DFT-HSE06 gives CsICl₆ [No. 166] an a-axis lattice constant of 10.33 Å, a lattice parameter c of 9.099 Å, a mass density of 2.800 g/cm³, a nearest-neighbor distance averaged over all atoms of 2.621 Å and a mean nearest-neighbour (NN) distance of cesium for a coordination number of 12 of 3.826 Å.
r2SCAN+D3(BJ) gives VSnS₂Se₂ [No. 164] an a-axis lattice constant of 3.551 Å and a lattice parameter c of 11.99 Å.
DFT-PBEsol predicts that Cs₂SnCl₆ [No. 164] (remark: doubtful) has a m_h* (harmonic average over directions) of 2.540 m_e.
HSE06+D3(BJ) gives Bi substituting for Hf in HfTaSe2Te2 [P2/m] (1 in 4) (remark: doubtful: it includes the strain energy of another functional's geometry) a substitution energy of 3.64 eV.
MACE-MPA-0 (machine-learned potential) gives a neutral O interstitial in Sr₂Ir₂CuSi₃ [No. 38] (32-atom cell, from the pure elements) an energy of formation of -3.41 eV.
DFT-HSE06 gives Zr₂TiGeO₈ (100) [No. 44] (9.9 Å film) a calculated electronic band gap of 3.25 eV.
DFT-HSE06 predicts that PbO₂ (001) [No. 12] (8.4 Å film) has a calculated direct gap E_g,dir of 1.272 eV.
HISS predicts that CoRhF₆ (11-20) [No. 148] (9.9 Å film) (remark: doubtful: this k-mesh is coarse for a metal) has a valence band maximum below the vacuum level of 10.04 eV.
DFT-PBEsol gives CaSn2Bi2 [Cmcm] an incompressibility of 44 GPa.
DFT-HSE06 predicts that the (110) surface of RhCu5 [P4/mmm] (7.3 Å film) (remark: doubtful: it includes the strain energy of another functional's geometry) has a γ_surf of 1.57 J/m^2.
MS-PBEl gives a neutral vacant Lu site in YLuSc₂O₆ [No. 146] (40-atom cell) a total spin magnetic moment of the cell of 3 μB and a largest local magnetic moment (spin contribution) of 0.583 μB.
TASK predicts that KHO (010) [No. 14] (9.8 Å film) has a valence band maximum below the vacuum level of 3.91 eV.